DFT results

When HoCuO3 (Pnma) is calculated with r2SCAN+U, the formation energy per atom is -2.3 eV per atom.
We ran r²SCAN on TlGdTi2O6 (Pmc21) and found that its density ρ is 7.59 g/cc, its decomposition energy ΔE_d (compound minus competing phases) is 69 meV atom⁻¹ and its cohesive energy per atom is 6.28 eV per atom.
When Ba7Ni2O9 (Fm-3m) is calculated with r2SCAN+U, the net magnetic moment μ is 0.0 μB per atom.
When Be2GeSiN4 (Pmn21) is calculated with HSE (remark: with a line 96% as strong at 717 cm⁻¹), the HSE06 Raman shift of the most intense line above 50 cm⁻¹ is 784 1/cm.
When BaLaAlGeO6 (F-43m) (temperature: 300, mass of: La, mass: 50.0) is calculated with Boltzmann equation in r2SCAN, with La's mass set to 50, the wave-like tunneling fraction of the lattice thermal conductivity at 300 K from the Boltzmann transport equation in r2SCAN with the mass of one element altered is 14.32 %, the four-phonon scattering fraction for heat-carrying modes at 300 K from the Boltzmann transport equation with r2SCAN and an altered atomic mass for one element is 25.5 %, the mean free path above which phonons carry half of the heat at 300 K (Boltzmann transport equation, r²SCAN, altered mass for one element) is 5.7 nm, the a-axis lattice thermal conductivity κ_lat at 300 K with mass substitution on one element (r2SCAN, phonon BTE) is 4.15 W m⁻¹ K⁻¹, the b-direction κ_ph at 300 K from the Peierls–Boltzmann equation at the r²SCAN level, with one element assigned a different atomic mass is 4.15 W m⁻¹ K⁻¹ and the c-axis lattice thermal conductivity at 300 K from the Boltzmann transport equation in r2SCAN with the atomic mass of one element altered is 4.15 W m⁻¹ K⁻¹.
We ran anisotropic Eliashberg theory in PBEsol on VB3 (R-3m) and found that its anisotropic Eliashberg T_c is 0.1 K.
When RaSrGe (Pnma) is calculated with r²SCAN, the density ρ is 5.58 g/cc, the decomposition energy ΔE_d (compound minus competing phases) is -22 meV atom⁻¹ and the cohesive energy per atom is 2.96 eV per atom.
We ran DD-RSH-CAM with spin-orbit coupling on RbVCl6 (C2/c) and found that its offset of the lowest direct gap above the band gap calculated with DD-RSH-CAM is 0.00 eV.
We ran HSE on Cu2InAlSe4 (I-4) and found that its computed VBM–CBM gap is 1.5 eV.
We ran r2SCAN+rVV10 on GaGe2AsH2Cl2 (P3m1) and found that its formation energy per atom is -0.4 eV per atom.
We ran r2SCAN with the gap of HSE06, with independent particles on Lu2Sc2Hf3O12 (P-1) and found that its max. principal optical refractive index extrapolated to zero photon energy is 2.02 and its effective single-oscillator energy is 10.6 eV.
When Fe5Ti2WO12 (P1) is calculated with r2SCAN+U, the shear modulus of elasticity is 58 GPa and the tensile modulus is 156 GPa.
When Sc2Al4WO12 (R-3) is calculated with HSE, the computed minimum direct energy gap is 4.61 eV and the computed band gap including spin-orbit coupling is 4.32 eV.
We ran AMSET without the carriers' screening of phonons (r2SCAN's bands fitted to HSE06's, with spin-orbit coupling) on CdSeS (P213) (temperature: 600, bands: hse06, carriers: holes, doping: 19) and found that its S (AMSET, p = 10¹⁹ cm⁻³, T = 600 K) is 438 uV/K, its AMSET power factor S²σ at optimal hole doping at 600 K is 18.4 μW/(cm K²), its peak thermoelectric power factor (PF) for holes along the most favorable axis calculated with AMSET at 600 K is 18.4 μW/(cm K²), its p-type power factor anisotropy at 600 K (AMSET, best-axis peak over worst-axis value at the same doping) is 1.0 and its peak p-type ZT at 600 K with an assumed lattice thermal conductivity is 0.69.
When TiTa4N6 (P6322) is calculated with r²SCAN, the net magnetic moment μ is 0.0 μB per atom.
When WO3 (P6) is calculated with HSE, the formation energy per atom is -2.1 eV per atom. When WO3 (P21/c) is measured, the formation enthalpy is -841 kJ/mol (298 K).